Calculated properties

Crystal & Space group & Case & Method & Remark & Ionization potential (IP) [eV] \\
\hline
F₆SrTe & C2/m & (100) face, 8.9 Å film & GGA-PBEsol & - & 7.45 \\
As₂In₃P & Imm2 & (100) face, 8.5 Å film & HSE06 & - & 5.40 \\
Bi₂ClInS₄ & C2/m & (010) face, 5.8 Å film & GGA-PBEsol & - & 5.54 \\
KO & Cmce & (110) face, 4.8 Å film & HSE06 & - & 2.98 \\
TiVO4 & Pmma & (110) surface, 4.0 Å film & HSE06 & doubtful & 5.00 \\
Al₂InN₃ & Imm2 & (100) face, 9.6 Å film & GGA-PBEsol & - & 5.42 \\
ordered ZnSe₀.₅Te₀.₅ & I-42d & (110) face, 6.2 Å film & GGA-PBEsol & - & 5.40 \\
Ga₂O₇Ti₂ & P2₁/c & (010) face, 4.9 Å film & GGA-PBEsol & - & 6.95 \\
BrCl₂RbSr & P4/mbm & (100) face, 7.6 Å film & GGA-PBEsol & - & 6.66 \\
RbSe₂Ti & - & film, in (001) orientation,, about 8 Å thick (on the ordered crystal's own axes), with Te for the outermost Se & LDA & - & 4.31 \\
Lu₂MgO₆Ti & P2₁/c & (010) face, 5.5 Å film & r2SCAN+rVV10 & - & 6.08 \\
BaLiP & P6₃/mmc & (11-20) face, 6.7 Å film & r²SCAN & - & 3.06 \\